Computed values

formula; space group; functional; TCR at 300 K [% per K]; electrical resistivity at 77 K [μΩ-cm]; lowest 8 nm nanowire resistivity among the three axes at 300 K [μΩ-cm]; current-weighted electron mean free path at 300 K [nm]; Drude relaxation time at 300 K [fs]; electronic thermal conductivity LσT at 300 K (Wiedemann–Franz) [W/(m K)]
ThP; Fm-3m; PBEsol+SOC; 0.37; 1.9; 21; 9.8; 13; 59